Calculated properties

At the r2SCAN+rVV10 level, an N atom (bonded to 3 Ti of the surface) of adsorbed atomic N on fully oxygen-covered TiN(111), with the O adatoms extending the N sublattice and a third of them carrying H (adsorbed at a surface density of 1.08 × 10¹⁴ per cm²) (remark: an idealized termination; a bond of the surface opens) shows a distance from N to the nearest surface Ti atom of 1.85 angstrom, a length of the longest bond from nitrogen to surface titanium of 1.94 angstrom and a Δz above the uppermost heavy atom of the adsorbate-free surface of 0.0 angstrom.